Within PBE, the (100) surface of K2CdSiSe4 in I-4 (3.8 Å film) is found to have an ionization potential of 5.14 eV. Within PBEsol, the SnSiO<sub>4</sub> (010) surface in Cmmm, orthorhombic (6.4 Å film) is found to have an ionization potential of 7.57 eV.